Computed values

HfZrO4 [Pc], Al on Zr's site next to interstitial H, an ordered alloy, in its lowest form at each charge | r2SCAN (remark: not checked against measurements) | lowest principal elastic dipole moment at charge 0 (positive sign: defect expands the lattice): -9.8 eV | intermediate eigenvalue of the elastic dipole tensor in charge state 0 (positive for lattice expansion): -3.5 eV | maximum eigenvalue of the elastic dipole tensor P$_{ij}$ for q = 0 (positive = expansive): 7.1 eV
monoclinic (P21/c) ZrO2 with Al on 6.25% of the cation sites, Gd on 6.25% of the cation sites and compensating vacancies on 3.12% of the O sites, stress-free, one quasi-random Zr28Al2Gd2O62 cell | r2SCAN+rVV10 | effective coordination number (ECN) of O: 3.3 | average first-shell bond length of O: 2.121 Å
gas-phase reaction ReCp(CO)2(PEt3) → ReCp(CO)(PEt3) + CO | ωB97M-V//PBE0-D3(BJ) (remark: not checked against measurements) | DH_298 (bond dissociation enthalpy): 279.5 kJ mol⁻¹ | Gibbs free energy of reaction at 298 K and 1 bar: 233 kJ mol⁻¹ | Gibbs free energy of reaction at 500 K and 1 bar: 200 kJ mol⁻¹ | Gibbs free energy of reaction at 700 K and 1 bar: 166 kJ mol⁻¹
amorphous indium-zinc oxide (2:1 In:Zn), Zn atom (bonded to 5 O; 3.29 Å from the defect) at an O vacancy holding one H (charge +1; as H on metal; the missing O was bonded to 2 In and 2 Zn; nearest metals In at 2.1 Å, Zn at 2.2 Å, Zn at 2.6 Å, In at 2.6 Å and Zn at 3.3 Å) | HSE06 on r2SCAN geometries (remark: such values missed their lab check; a learned potential made the glass) | ⁶⁷Zn quadrupole coupling constant (C_Q): 19.0 MHz
Si(100)-(2×1), with one F on each dimer atom, etch step (*Si)2(*SiF)SiF + HF(g) → (*Si)(*SiF)SiF2 + *SiH (HF breaking the Si-Si back bond; biaxially strained by -2%), 1.14 nm² cell | rev-vdW-DF2//r2SCAN+rVV10 (remark: r2SCAN+rVV10 missed its lab check on barriers) | energy barrier from the adsorbed reactants to the transition state: 1.50 eV | transition state energy E$_{TS}$ referenced to the free reactants: 1.16 eV | reverse barrier height: 1.76 eV | overall forward barrier (maximum energy rise between any two states in reaction order): 1.50 eV
Sc-doped tetragonal (P42/nmc) Hf$_{0.5}$Zr$_{0.5}$O$_{2}$ with Sc on 6.25% of cation sites and compensating vacancies on 1.56% of O sites, lattice-matched to the polar phase's (001) plane under -1% biaxial strain, own minimum-energy orientation, cation disorder from a single Hf$_{15}$Zr$_{15}$Sc$_{2}$O$_{63}$ SQS | HSE06 on r2SCAN+rVV10 geometries (remark: not checked against measurements) | highest occupied level relative to that of the polar Pca2_1 film, aligned at the anions: -0.11 eV | CBM position referenced to the CBM of the polar Pca21 film, using anion alignment: 0.49 eV
Cu at the Σ5 (001) twist grain boundary in fcc Ir, one solute atom per 0.74 nm² | RPBE (remark: only its sign in r2SCAN was checked against measurements) | free-surface minus interface segregation energy per solute atom (Rice-Wang, negative = embrittling), with the solute at its as-cleaved surface site: -0.39 eV
F adatom on free-standing phosphorene | rev-vdW-DF2 (remark: not checked against measurements) | binding energy of the free neutral atom to the sheet (positive if bound): 3.27 eV
gas-phase reaction Ru(Me-amd)2 + H2O → Ru(OH)(Me-amd) + HMe-amd, Me-amd: N,N'-dimethylacetamidinato | transition-state theory on ωB97M-V//PBE0-D3(BJ) (remark: not checked against measurements; the saddle lies below the separated products; the barrier from the reactants' complex may be much higher) | log10 of the pseudo-first-order rate coefficient (s⁻¹) at 200 °C under 100 Pa of the co-reactant: -4.5 | log10 of the pseudo-first-order rate coefficient (s⁻¹) at 300 °C under 100 Pa of the co-reactant: -2.0 | log10 of the pseudo-first-order rate coefficient (s⁻¹) at 400 °C under 100 Pa of the co-reactant: -0.3
V_O–2H complex near the interface of a-Al$_{2}$O$_{3}$ on a-InGa$_{3}$Zn$_{2}$O$_{8}$, in the amorphous Al$_{2}$O$_{3}$, 0.7 Å away from interface 1 | HSE06 (remark: one site in one model; a lower structure may be missing; includes a wider rearrangement of the stack; not checked against measurements) | binding energy of 2 H relative to free atoms (positive = bound), in charge state +2 before and after: 4.36 eV
loss of Br⁻ from IrCl₂Br₂ on gas-phase electron attachment to leave neutral IrCl₂Br | PBE0-D3(BJ)//ωB97X-D3(BJ) (remark: not checked against measurements; a ground state's spin is unsure) | minimum energy thermochemically required for the reaction at 0 K: -1.45 eV
clean TiN(100), reaction Si(nPr)(OMe)3 → C6H15O3Si* + H* (by C-H scission, with the H going to the surface's N; Si(nPr)(OMe)3 = trimethoxy(propyl)silane), supercell area of 1.16 nm² | r2SCAN+rVV10 (remark: crowded by its periodic images) | Bader partial charge on the reacting Ti atom in the transition-state structure: 1.85 e | Bader partial charge on the reacting N atom in the transition-state structure: -1.71 e | Bader partial charge on the reacting C atom in the transition-state structure: -0.31 e | Bader partial charge on the reacting H atom in the transition-state structure: 0.33 e
non-crystalline Al$_{2}$O$_{3}$ carrying 7.2 OH per nm² of surface, reacted HI (split into I (with no bond to the surface) and H (on O)), surface coverage 0.90 nm⁻² | r2SCAN on r2SCAN+rVV10 geometries (remark: one small patch, and a learned potential made the glass; the surface is metastable, as it has a lower form; other products may be lower) | adsorption-induced vacuum level shift ΔE$_{vac}$ (relative to the surface without adsorbate): 0.22 eV
titanium [No. 194] | r2SCAN+rVV10 | crystal binding energy relative to isolated atoms: 4.88 eV atom⁻¹ [measured: Ti (hcp, P63/mmc): cohesive energy = 468.92 kJ/mol]
wz-AlN with a cation-site Lu concentration of 8.33%, uniform switching path through layered-hexagonal, (0001) film, ε$_{biax}$ = -1%, one quasirandom Al$_{44}$Lu$_{4}$N$_{48}$ cell | LDA (remark: not checked against measurements) | ferroelectric switching barrier: 450.8 meV per formula unit | energy of the switched state referenced to the as-built state, dopants staying on the same sites: 0.2 meV per formula unit | spontaneous polarization P$_{s}$ (half the switched charge along c): 134.5 μC/cm2
amorphous HfO2 with 6.7 OH per nm², surface Hf atom (bonded to 6 O, and to O of the adsorbate; 3.7 Å below the adsorbate-free surface's top heavy atom) beside reacted HCHO (turned into CH3O2 (with OH from the slab, on Hf)), coverage 0.84 per nm² | PBEsol ΔSCF on r2SCAN+rVV10 geometries (remark: its lab check passed, but had no case like this; one small patch, and a learned potential made the glass; its calibration, in a metal, may not carry over; other products may be lower; less sure for a transition metal in a compound) | Hf 4f7/2 XPS binding energy referred to the vacuum level of the surface before adsorption and calibrated to a single measured peak: 20.67 eV
the Σ17 (334)[1-10] symmetric tilt grain boundary in rock-salt MgO | r2SCAN (remark: not checked against measurements) | separation energy: 3.06 J m-2
amorphous indium-gallium oxide (1:5 In:Ga), interstitial H (charge 0; as unbonded H; nearest metals Ga at 2.2 Å, Ga at 2.9 Å, Ga at 3.0 Å, Ga at 3.1 Å and Ga at 3.1 Å) | LAK on r2SCAN geometries (remark: not checked against measurements; a learned potential made the glass; this form is never the stable one in HSE06) | RMS field spread σ$_{B}$ of the whole In, Ga and H EPR hyperfine pattern about its center of gravity: 22.6 mT | standard deviation of the full EPR spectrum due to In, Ga and H hyperfine splittings excluding the largest-contributing nucleus: 5.0 mT | spin delocalization (participation ratio, fraction of the ~180-atom cell): 0.016
Ca:Hf$_{0.5}$Zr$_{0.5}$O$_{2}$ in the antipolar Pbca phase, 3.12 cation% Ca, with compensating V_O on 1.56% of O sites, lattice-matched to the polar phase's (111) plane under -2% biaxial strain, own minimum-energy orientation, cation disorder from a single Zr$_{16}$Hf$_{15}$CaO$_{63}$ SQS | r2SCAN+rVV10 (remark: not checked against measurements) | ΔE relative to the polar Pca2_1 film: -22.0 meV per formula unit
amorphous multicomponent oxide with In, Ga and Zn cations in a mole ratio of 2:1:1, Zn atom (bonded to 4 O at 1.91 to 2.03 Å), undefected host, quenched structure no. 2 | HSE06 on r2SCAN geometries (remark: such values missed their lab check; a learned potential made the glass) | ⁶⁷Zn quadrupole coupling constant (C_Q): 24.7 MHz
the reaction RhO(acac)* → RhO* + acac* on Rh(111), acac: acetylacetonate | RPBE//rev-vdW-DF2 (remark: DFT didn't follow the whole path) | activation energy from the adsorbed reactant: 1.47 eV
4H-silicon carbide [No. 186], S$_{C}$ center, Wyckoff 2b, 4 × Si at ⟨d⟩ = 1.88 Å, all Δμ = 0 relative to the elements | rev-vdW-DF2 with HSE06 band edges (remark: not converged with the cell's size; not checked against measurements) | formation energy (E$_{F}$ = E$_{g}$/2): 1.99 eV | stable charge state q at midgap E$_{F}$: 2 e
amorphous multicomponent oxide with In, Ga and Zn cations in a mole ratio of 1:1:4, O atom (bonded to 1 In, 1 Ga and 2 Zn at 1.84 to 2.38 Å) (the higher in coupling of 2 such), undefected host, quenched structure no. 2 | HSE06 on r2SCAN geometries (remark: such values missed their lab check; a learned potential made the glass) | C_Q(¹⁷O): 3.67 MHz
Lu-doped tetragonal (P42/nmc) ZrO$_{2}$ with Lu on 6.25% of cation sites and compensating vacancies on 1.56% of O sites, lattice-matched to the polar phase's (111) plane under +2% biaxial strain, own minimum-energy orientation, cation disorder from a single Zr$_{30}$Lu$_{2}$O$_{63}$ SQS | r2SCAN (remark: not checked against measurements; the tetragonal cell is distorted, and is tetragonal only on average) | ⟨ε$_{∞}$⟩: 4.93
the gas-phase ion-pair formation e⁻ + MePO3H2 → PO(OH)2⁻ + CH3⁺ + e⁻, parent molecule: methylphosphonic acid | r2SCAN-D4//ωB97X-D3(BJ) (remark: not checked against measurements) | minimum energy thermochemically required for the reaction at 0 K: 11.65 eV
H interstitial in amorphous InGaZnO$_{4}$ (cooling rate 3 K/ps) | r2SCAN (remark: a learned potential made the glass; the activation energy is too high, to judge by measurements) | spread (σ) between samples of the long-range migration energy barrier from the most stable site, charge +1: 0.15 eV
an isolated pair of neutral K and Cr atoms, lowest electronic state found, spin-unrestricted | scalar-relativistic CCSD(T) (remark: unlike r2SCAN's) | number of spin-up minus spin-down electrons with the atoms 1.4 Å apart: 5
gas-phase reaction Te(NHMe)2 → TeH(NHMe) + HN=CH2 | ωB97M(2)//PBE0-D3(BJ) (remark: not checked against measurements) | enthalpy of activation at 298 K (one step): 205.9 kJ mol⁻¹
thermal ALD of IrSi on Si-terminated IrSi(011) (b < a < c setting) using Ir(acac)3 followed by Si$_{2}$H$_{6}$, doses: 10 Pa for 2 s then 100 Pa for 10 s, with 5 s purges, acac: acetylacetonate | a mean-field microkinetic model on optB88-vdW//rev-vdW-DF2 (worse than guessing on published processes) (remark: this model missed its lab check; growth from the precursor alone may be false; the model has no sink for the precursor's carbon, so any that stays limits growth; unlimited, CVD-like growth from an endless supply of gas, off the film's composition, with solid SiO2 favoured) | net Ir growth per cycle at 400 °C: 5.4 atoms/nm² | net Si growth per cycle at 400 °C: 9.0 atoms/nm²
the gas-phase reaction HfCl2(OH)2 → HfCl(OH)2 + Cl | a collision-limit estimate on CCSD(T)//PBE0-D3(BJ) (remark: not checked against measurements) | upper bound on log10(k∞/s⁻¹) at 200 °C: -39.5 | upper bound on log10(k∞/s⁻¹) at 300 °C: -29.7 | upper bound on log10(k∞/s⁻¹) at 400 °C: -22.9
the gas-phase ion-pair formation e⁻ + Al(OiPr) → Al⁺ + OiPr⁻ + e⁻ | PBE0-D3(BJ)//ωB97X-D3(BJ) (remark: not checked against measurements) | minimum energy thermochemically required for the reaction at 0 K: 9.33 eV
HCl adsorbed on β-Si3N4(0001) with 6.0 Si-H and 6.0 NH per nm², coverage 0.67 per nm², intact | HSE06-D3//r2SCAN+rVV10 (remark: not checked against measurements) | E$_{slab}$+ads − E$_{slab}$ − E$_{ads}$,free: -0.36 eV